1. orthorhombic silver indium disulfide, wavelength: 193, thickness: 2000, diameter: 50, bias: 3, gap: HSE06, bands: hse06: AMSET (on HSE06's bands) mobility of electrons in the photodiode 307.5 cm²/(V s), mobility of holes in the photodiode 19.8 cm²/(V s)
2. Ca₂Ge₃O₈ (C2/m): AMSET (on r2SCAN's bands) mobility of electrons in the photodiode 122.5 cm²/(V s), mobility of holes in the photodiode 4.0 cm²/(V s)
3. Y₃AlO₆ (Cmc2₁): AMSET (on r2SCAN's bands) mobility of electrons in the photodiode 23.4 cm²/(V s), mobility of holes in the photodiode 7.2 cm²/(V s)
4. HfTeO₅ (C2/c), wavelength: 193, thickness: 2000, diameter: 80, bias: 5, gap: G0W0, bands: semilocal: AMSET (on r2SCAN's bands) mobility of electrons in the photodiode 50.9 cm²/(V s), mobility of holes in the photodiode 8.1 cm²/(V s)
5. BiSbS₃ (Pnma): AMSET (on HSE06's bands) mobility of electrons in the photodiode 53.1 cm²/(V s), mobility of holes in the photodiode 7.1 cm²/(V s)
6. CdIn₂GeN₄ (I-42m), wavelength: 850, thickness: 600, diameter: 5, bias: 1.2, gap: HSE06, bands: hse06, shift: 0.15: AMSET (on HSE06's bands) (remark: with an input set by hand) mobility of electrons in the photodiode 1818.5 cm²/(V s), mobility of holes in the photodiode 70.5 cm²/(V s)
7. Cs₂Zr(BO₃)₂ (R-3m): AMSET (on r2SCAN's bands) mobility of electrons in the photodiode 8.3 cm²/(V s), mobility of holes in the photodiode 4.2 cm²/(V s)
8. InGeTe₃ (R-3), wavelength: 980, thickness: 1500, diameter: 20, bias: 2, gap: HSE06, bands: hse06: AMSET (on HSE06's bands) mobility of electrons in the photodiode 304.5 cm²/(V s), mobility of holes in the photodiode 203.1 cm²/(V s)
9. NaCaBiF₆ (P3): AMSET (on r2SCAN's bands) mobility of electrons in the photodiode 4.2 cm²/(V s), mobility of holes in the photodiode 3.4 cm²/(V s)
10. TlBiP2Se6 (P21/c): AMSET (on r2SCAN's bands) mobility of electrons in the photodiode 1.8 cm²/(V s), mobility of holes in the photodiode 1.3 cm²/(V s)
11. RbSb₂Se₄ (P-1): AMSET (on r2SCAN's bands) mobility of electrons in the photodiode 18.4 cm²/(V s), mobility of holes in the photodiode 11.0 cm²/(V s)
12. In₇Te₁₀ (R32): AMSET (on r2SCAN's bands) mobility of electrons in the photodiode 15.2 cm²/(V s), mobility of holes in the photodiode 4.1 cm²/(V s)
13. Ag₂InGaTe₂Se₂ (C2), wavelength: 450, thickness: 2000, diameter: 20, bias: 3, gap: HSE06, bands: semilocal: AMSET (on r2SCAN's bands) mobility of electrons in the photodiode 1136.9 cm²/(V s), mobility of holes in the photodiode 56.6 cm²/(V s)
14. TmAgSe2 (P212121): AMSET (on r2SCAN's bands) mobility of electrons in the photodiode 13.3 cm²/(V s), mobility of holes in the photodiode 24.2 cm²/(V s)
15. Sn3WO6 (C2/c): AMSET (on r2SCAN's bands) mobility of electrons in the photodiode 7.1 cm²/(V s), mobility of holes in the photodiode 1.1 cm²/(V s)
16. tellurium disulfide (R-3m): AMSET (on HSE06's bands) mobility of electrons in the photodiode 174.2 cm²/(V s), mobility of holes in the photodiode 24.8 cm²/(V s)
17. Ag₂ZnGeTe₄ (I-4), wavelength: 1150, thickness: 1500, diameter: 30, bias: 3, gap: HSE06, bands: hse06, hole mobility: 120: AMSET (on HSE06's bands) (remark: with an input set by hand) mobility of electrons in the photodiode 1848.3 cm²/(V s)
18. CdInSbTe (Pmn2₁), wavelength: 470, thickness: 500, diameter: 20, bias: 1.2, gap: HSE06, bands: semilocal: AMSET (on r2SCAN's bands) mobility of electrons in the photodiode 4026.5 cm²/(V s), mobility of holes in the photodiode 136.8 cm²/(V s)
19. Na₂Zn₁₁Mo₁₂O₄₈ (P1): AMSET (on r2SCAN's bands) mobility of electrons in the photodiode 0.8 cm²/(V s), mobility of holes in the photodiode 0.2 cm²/(V s)
20. SrYCuS₃ (Pnma): AMSET (on r2SCAN's bands) mobility of electrons in the photodiode 25.4 cm²/(V s), mobility of holes in the photodiode 10.5 cm²/(V s)
21. Ca₅PN₅ (Pbcm): AMSET (on r2SCAN's bands) mobility of electrons in the photodiode 29.9 cm²/(V s), mobility of holes in the photodiode 2.0 cm²/(V s)
22. cristobalite-like germanium(IV) selenide (I-42d), wavelength: 980, thickness: 1500, diameter: 30, bias: 3, gap: HSE06, bands: hse06: AMSET (on HSE06's bands) mobility of electrons in the photodiode 36.2 cm²/(V s), mobility of holes in the photodiode 35.8 cm²/(V s)
23. C3A (I4/mmm): AMSET (on r2SCAN's bands) mobility of electrons in the photodiode 29.5 cm²/(V s), mobility of holes in the photodiode 15.9 cm²/(V s)
24. CaBi2Se4 (R-3m): AMSET (on r2SCAN's bands) mobility of electrons in the photodiode 121.9 cm²/(V s), mobility of holes in the photodiode 36.7 cm²/(V s)
25. wurtz-stannite AgCd₂GaS₄, wavelength: 513, thickness: 500, diameter: 20, bias: 1.2, gap: HSE06, bands: semilocal: AMSET (on r2SCAN's bands) mobility of electrons in the photodiode 248.7 cm²/(V s), mobility of holes in the photodiode 15.7 cm²/(V s)
26. Mg₂Cd₃TeS₄ (Cm), wavelength: 670, thickness: 2500, diameter: 30, bias: 5, gap: HSE06, bands: semilocal: AMSET (on r2SCAN's bands) mobility of electrons in the photodiode 175.7 cm²/(V s), mobility of holes in the photodiode 19.9 cm²/(V s)
27. CaGeTe2 (Pm): AMSET (on HSE06's bands) mobility of electrons in the photodiode 144.4 cm²/(V s), mobility of holes in the photodiode 103.4 cm²/(V s)
28. AgZn₂InTe₄ (I-42m): AMSET (on HSE06's bands) mobility of electrons in the photodiode 817.5 cm²/(V s), mobility of holes in the photodiode 96.4 cm²/(V s)
29. dimagnesium silicide (Fm-3m): AMSET (on HSE06's bands) mobility of electrons in the photodiode 420.5 cm²/(V s), mobility of holes in the photodiode 200.5 cm²/(V s)
30. SnIrSe (P2₁/c): AMSET (on HSE06's bands) mobility of electrons in the photodiode 16.1 cm²/(V s), mobility of holes in the photodiode 262.7 cm²/(V s)
31. diphosphorus triselenide (P2₁/c): AMSET (on r2SCAN's bands) mobility of electrons in the photodiode 31.3 cm²/(V s), mobility of holes in the photodiode 16.3 cm²/(V s)
32. beta-silver vanadium trioxide (Cm): AMSET (on r2SCAN's bands) (remark: relaxed again to an a axis 11% shorter than its try's) mobility of electrons in the photodiode 2.4 cm²/(V s), mobility of holes in the photodiode 0.9 cm²/(V s)